r²SCAN run on Ca2Pt3AlSi4 [C222, #21], Pt-site Pd (PdPt) (4-fold site), 1-in-9 replacement finished: cell parameter a = 5.808 Å, unit-cell parameter b = 5.831 Å, length of lattice vector c = 10.35 Å, ⟨d_NN⟩ (dopant site, 4-fold coordination) = 2.565 Å, relative change in mean atomic volume = 0.271 %
GGA-PBEsol run on Y2IrNiAl [Imm2], (100) surface, 4.1 Å film (remark: doubtful) finished: electronic density of states near the Fermi level (within about 0.2 eV) = 0.730 states/eV per atom
r²SCAN+rVV10 run on ordered Sn0.5Ge0.5In2Te4 [C2/m, #12], 2D form, 2 layers thick finished: E_vac − E_CBM = 5.00 eV
LDA run on Ca6NiAs2 [P-62m] finished: computed band gap E_g = 0.00 eV
TASK run on ordered Mg0.875Zn0.125O [Pmmm, #47], neutral vacant Mg site (VMg) (site 3 of 4), 32 atoms/cell finished: net magnetic moment of the simulation cell (spin only) = 1.996 μ_B, maximum site-projected spin moment = 0.296 μ_B
r²SCAN run on NaHClBr [Cm, #8], (010)-oriented surface, film thickness 8.8 Å finished: computed direct gap E_g,dir = 5.352 eV
GGA-PBEsol run on BaPbAl4S8 [P422, #89] finished: mixing enthalpy with respect to P4/nbm BaAl2S4 and P4/nbm PbAl2S4 = 4.023 meV/atom
HSE run on Au3Cu4InSn8 [P3m1, #156], neutral vacant Cu site (VCu) (site 2 of 4), 48-atom supercell, referenced to the pure elements (remark: doubtful: it includes the strain energy of another functional's geometry) finished: energy of formation = 0.32 eV
r²SCAN run on CoAl4 [I4/mmm, #139], Al-site Ga (GaAl) (12-fold site), 1-in-36 replacement finished: cell parameter a = 2.750 Å, length of lattice vector c = 18.78 Å, ⟨d_NN⟩ (dopant site, 12-fold coordination) = 2.856 Å, relative change in mean atomic volume = 0.115 %
SCAN+rVV10 run on ordered Sn1.5Si0.5Se3O [C222, #21] (remark: doubtful: it includes the strain energy of another functional's geometry) finished: mixing enthalpy with respect to C222 Sn3SiO8 and C222 Sn3SiSe8 = 121.0 meV/atom
LDA run on GaBPSb [P3m1, #156], neutral vacant Sb site (VSb), 36-atom supercell, referenced to the pure elements (remark: doubtful: it includes the strain energy of another functional's geometry) finished: energy of formation = 4.11 eV
HSE run on LaRh2CoB [P4/mmm], neutral Co-on-La antisite, 30-atom cell, from the pure elements (remark: doubtful: it includes the strain energy of another functional's geometry) finished: energy of formation = 1.73 eV
GGA-PBEsol run on Ca3Ir4Si4 [I-42m, #121] finished: electronic density of states near the Fermi level (within about 0.4 eV) = 0.393 states/eV per atom
PET-OMat-S (machine-learned potential) run on Sr2ScO3Cl [P4/nmm, #129], neutral vacant Cl site (VCl), 28-atom supercell, referenced to the pure elements finished: energy of formation = 4.37 eV
r²SCAN run on Cd3S2Te [Imm2, #44], (010)-oriented surface, film thickness 19.3 Å finished: E_vac − E_CBM = 4.29 eV
GGA-PBEsol run on cubic Ca2Sn, (111)-oriented surface, film thickness 8.6 Å finished: E_surf = 0.49 J/m^2